DFT results

crystal & case & method & remark & local cation–anion polar displacement normal to the interface at cation plane 2 [angstrom] & local cation–anion polar displacement normal to the interface at cation plane 3 [angstrom] & local cation–anion polar displacement normal to the interface at cation plane 4 [angstrom] & local cation–anion polar displacement normal to the interface at cation plane 5 [angstrom] & local cation–anion polar displacement normal to the interface at cation plane 6 [angstrom] & local cation–anion polar displacement normal to the interface at cation plane 7 [angstrom] \\
\hline
a shorted capacitor of polar (Pca21) Hf0.5Zr0.5O2 (001) between W(110) electrodes & 8 cation planes thick, ordered alloy, bcc W strained to fit the film, abrupt single-domain model, polarization counted from cubic fluorite, polarized from bottom to top, with one added H atom between cation planes 7 and 8 from the bottom, one per 79 Å², neutral cell, planes counted from the interface that the polarization points away from & r2SCAN+rVV10 & not checked against measurements & 0.28 & 0.29 & 0.30 & 0.30 & 0.30 & 0.32 \\
a shorted capacitor of wurtzite AlN (0001) between Pt(111) electrodes & 8 cation planes thick, fcc Pt strained to fit the film, abrupt single-domain model, with 1 N removed and 1 O added for each outermost cation at its top interface, polarized away from the top interface, planes counted from the interface that the polarization points away from & r2SCAN+rVV10 & not checked against measurements; an electrode reconstructed & 0.60 & 0.60 & 0.60 & 0.60 & 0.60 & 0.60 \\
short-circuited W(110)/HfO$_{2}$(001)/W(110) capacitor with a polar Pca2_1 film & 8 cation planes thick, bcc W strained to fit the film, abrupt single-domain model, polarization counted from cubic fluorite, with 1/2 O added and 1/2 H added for each outermost cation at its top interface, polarized toward the top interface, planes counted from the interface that the polarization points away from & r2SCAN+rVV10 & not checked against measurements & 0.28 & 0.29 & 0.30 & 0.30 & 0.30 & 0.30 \\
short-circuited Mo(110)/Hf$_{0.5}$Zr$_{0.5}$O$_{2}$(001)/Mo(110) capacitor with a polar Pca2_1 film & 8-cation-plane ordered-alloy film, bcc Mo electrodes strained to the film's in-plane lattice, abrupt monodomain model, P referenced to cubic fluorite, P pointing up (bottom to top), one O interstitial between cation planes 7 and 8 counted from the bottom, 1 per 79 Å², charge-neutral supercell, layers numbered from the interface P points away from & r2SCAN+rVV10 & not checked against measurements; the defect may be spread over several sites & 0.28 & 0.30 & 0.30 & 0.31 & 0.31 & 0.21 \\